Simulation summary

crystal; space group; theory; result
La4Ga2O9; P21/c; DFT (r2SCAN); "mean Bader charge (La) 2.17 e; mean Bader charge (Ga) 1.88 e; mean Bader charge (O) -1.38 e"
Y7NiSe5; Cmcm; DFT (r2SCAN); "mean Bader charge (Y) 1.55 e; mean Bader charge (Ni) -2.64 e; mean Bader charge (Se) -1.64 e"
KLiPbCl6; P312; r²SCAN+rVV10; "mean Bader charge (K) 0.88 e; mean Bader charge (Li) 0.91 e; mean Bader charge (Pb) 1.78 e; mean Bader charge (Cl) -0.59 e"
Y2ZnB2; Cmmm; DFT (r2SCAN); "mean Bader charge (Y) 1.58 e; mean Bader charge (Zn) -1.11 e; mean Bader charge (B) -1.02 e"
C24H32Cl4N8O2Pt; P-1; r²SCAN+rVV10; "mean Bader charge (N) -0.84 e; mean Bader charge (H) 0.13 e; mean Bader charge (Pt) 1.23 e; mean Bader charge (C) 0.20 e; mean Bader charge (O) -0.84 e; mean Bader charge (Cl) -0.45 e"
Cs2Np2S5; Cmce; r²SCAN+rVV10; "mean Bader charge (Cs) 0.79 e; mean Bader charge (Np) 2.02 e; mean Bader charge (S) -1.12 e"
K7SrGd2B15O30; R32; DFT (r2SCAN); "mean Bader charge (K) 0.89 e; mean Bader charge (Sr) 1.68 e; mean Bader charge (Gd) 2.26 e; mean Bader charge (B) 2.41 e; mean Bader charge (O) -1.62 e"
CuSb(PO4)2; P2_1/m; DFT (r2SCAN); "mean Bader charge (Cu) 1.31 e; mean Bader charge (Sb) 2.56 e; mean Bader charge (P) 3.86 e; mean Bader charge (O) -1.45 e"
URuGa; P-62m; DFT (r2SCAN); "mean Bader charge (U) 1.25 e; mean Bader charge (Ru) -1.19 e; mean Bader charge (Ga) -0.07 e"
Li3NpN3; Pm-3m; DFT (r2SCAN); "mean Bader charge (Li) 0.87 e; mean Bader charge (Np) 2.31 e; mean Bader charge (N) -1.64 e"
Zr3Al5; Cmcm; DFT (r2SCAN); "mean Bader charge (Zr) 1.05 e; mean Bader charge (Al) -0.63 e"
Sc2IrZn16; R3m; DFT (r2SCAN); "mean Bader charge (Sc) 1.55 e; mean Bader charge (Ir) -1.26 e; mean Bader charge (Zn) -0.12 e"
Ni3S; C2; DFT (r2SCAN); "mean Bader charge (Ni) 0.23 e; mean Bader charge (S) -0.70 e"
LaLu3S6; P2_1/m; DFT (r2SCAN); "mean Bader charge (La) 1.92 e; mean Bader charge (Lu) 2.01 e; mean Bader charge (S) -1.32 e"
KMnP; P4/nmm; r²SCAN+rVV10; "mean Bader charge (K) 0.73 e; mean Bader charge (Mn) 0.85 e; mean Bader charge (P) -1.58 e"
C6H3KN8O9; P-1; r²SCAN+rVV10; "mean Bader charge (K) 0.90 e; mean Bader charge (C) 0.63 e; mean Bader charge (O) -0.55 e; mean Bader charge (N) -0.18 e; mean Bader charge (H) 0.59 e"
Rb4InBr5; I4; r²SCAN+rVV10; "mean Bader charge (Rb) 0.84 e; mean Bader charge (In) 0.68 e; mean Bader charge (Br) -0.81 e"
C30H24N4; P-1; r²SCAN+rVV10; "mean Bader charge (C) 0.10 e; mean Bader charge (H) 0.09 e; mean Bader charge (N) -1.31 e"
Ti5Ir6Ga; Immm; DFT (r2SCAN); "mean Bader charge (Ti) 1.54 e; mean Bader charge (Ir) -1.39 e; mean Bader charge (Ga) 0.63 e"
Rb2AuVSe4; Fddd; r²SCAN+rVV10; "mean Bader charge (Rb) 0.82 e; mean Bader charge (Au) -0.08 e; mean Bader charge (V) 1.41 e; mean Bader charge (Se) -0.74 e"
Sc4Ru2CuGa; R-3m; DFT (r2SCAN); "mean Bader charge (Sc) 1.50 e; mean Bader charge (Ru) -1.90 e; mean Bader charge (Cu) -1.08 e; mean Bader charge (Ga) -1.10 e"
Ta2Fe5SiB2; P4/mbm; DFT (r2SCAN); "mean Bader charge (Ta) 1.36 e; mean Bader charge (Fe) -0.28 e; mean Bader charge (Si) 0.13 e; mean Bader charge (B) -0.74 e"
La3Mg2Sb3O14; R-3m; DFT (r2SCAN); "mean Bader charge (La) 2.18 e; mean Bader charge (Mg) 1.78 e; mean Bader charge (Sb) 3.08 e; mean Bader charge (O) -1.38 e"
Cs7O; P-6m2; DFT (r2SCAN); "mean Bader charge (Cs) 0.21 e; mean Bader charge (O) -1.45 e"
La14YSc; P4/mmm; DFT (r2SCAN); "mean Bader charge (La) -0.01 e; mean Bader charge (Y) 0.21 e; mean Bader charge (Sc) -0.03 e"
La2MnPt3Ge4; P-4m2; DFT (r2SCAN); "mean Bader charge (La) 1.63 e; mean Bader charge (Mn) 0.61 e; mean Bader charge (Pt) -1.26 e; mean Bader charge (Ge) -0.02 e"
Bi5V2O12; C2; r²SCAN+U; "mean Bader charge (Bi) 2.01 e; mean Bader charge (V) 2.24 e; mean Bader charge (O) -1.21 e"
Y2Au3Zn6; P-62m; DFT (r2SCAN); "mean Bader charge (Y) 1.85 e; mean Bader charge (Au) -1.40 e; mean Bader charge (Zn) 0.08 e"
Cu2Au3Al2; Immm; DFT (r2SCAN); "mean Bader charge (Cu) -0.11 e; mean Bader charge (Au) -1.01 e; mean Bader charge (Al) 1.63 e"
Ba2Cu6GaAl; R-3m; DFT (r2SCAN); "mean Bader charge (Ba) 1.23 e; mean Bader charge (Cu) -0.59 e; mean Bader charge (Ga) -0.28 e; mean Bader charge (Al) 1.38 e"
Ti2TeS3; Pm; r²SCAN+rVV10; "mean Bader charge (Ti) 1.74 e; mean Bader charge (Te) -0.52 e; mean Bader charge (S) -0.99 e"
Ag2HgOCl2; Cmc2_1; DFT (r2SCAN); "mean Bader charge (Ag) 0.59 e; mean Bader charge (Hg) 0.98 e; mean Bader charge (O) -0.96 e; mean Bader charge (Cl) -0.60 e"